Calculated properties

## S_O defect near the amorphous HfO₂/1L MoS₂ interface, 0.9 Å into the amorphous HfO2 from interface 2, at a site bonded to 3 Hf
HSE06+D3(BJ) results
remark: one site in one model; a nearby site is lower; a lower state of another sort isn't counted; includes a wider rearrangement of the stack; this method missed its lab check
trap energy above the valence band of 1L MoS₂, +2/0 transition: 1.53 eV
(+2/0) thermodynamic charge transition level referenced to the conduction-band minimum of monolayer MoS₂, positive downward: 0.59 eV
(+2/0) charge transition level above the VBM of amorphous HfO₂: 2.44 eV
depth of the (+2/0) defect level below the conduction band edge of amorphous HfO₂: 3.11 eV

## Mo_Al defect near the amorphous Al₂O₃/1L MoS₂ interface, 2.0 Å into the amorphous Al2O3 from interface 1, at a site bonded to 4 O
r2SCAN+rVV10 results
remark: one site in one model; includes a wider rearrangement of the stack; the defect moves or rebonds away from this site; not converged with the cell's size; the same calculation in HSE06 missed its lab check
trap energy above the valence band of 1L MoS₂, +2/+1 transition: 1.53 eV

## interstitial hydrogen close to the interface of a-SiO₂ on 1L MoS₂, 5.1 Å into the amorphous SiO2 from interface 2, bonded to 1 O at charge +1, bonded to 1 Si at charge -1
TASK results
remark: one site in one model; one charge is only metastable; its depth differs with its charge; the same calculation in HSE06 missed its lab check
trap energy above the valence band of 1L MoS₂, +1/0 transition: 2.03 eV